PtIr(100) surface in P4/nmm, No. 129, film 6.8 angstroms in thickness
functional: vdW-DF3-opt2
work function Φ: 5.32 eV

Bi$_5$SbTe$_9$ in P3m1, No. 156, zirconium on the bismuth site (Zr$_\text{Bi}$) (site 4 of 5), 1 of 15 replaced
functional: PET-OMat-S+D3(BJ) (machine-learned potential)
substitutional energy: -1.13 eV